When Y3CuAl3Sn2 in P-62m, hexagonal is calculated with MS2, the formation energy per atom is -0.62 eV/atom. When CaTiF6 in C2/m is calculated with GGA-PBEsol, the lattice parameter a is 10.07 Å, the b-axis length is 5.817 Å, the c-axis lattice parameter is 5.816 Å, the D_calc is 2.410 g/cm^3, the average nearest-neighbor distance ⟨d_NN⟩ is 1.916 Å and the conventional unit cell angle β is 125.3 degrees. We ran HSE on CsSrIrH6 in F-43m, cubic and found that its calculated E_g^dir is 4.261 eV. When CuO (cupric oxide) in P42/mmc, tetragonal (uniaxial [001] strain of -1.2%) is calculated with HSE, the calculated band gap is 0.00 eV.